Formula  Symmetry  Theory  Result
orthorhombic Ru4Hf3Ge  #47  r2SCAN meta-GGA  Im ε_inter at ħω = 0.5 eV 30; Im ε_inter at ħω = 0.75 eV 27; Im ε_inter at ħω = 1 eV 23; Im ε_inter at ħω = 1.25 eV 24; Im ε_inter at ħω = 1.5 eV 25; Im ε_inter at ħω = 2 eV 20
rhombohedral K2AtBr  #166  r²SCAN+rVV10  hole eff. mass (ab plane) 1.6 m₀; hole effective mass along the c axis 34 m₀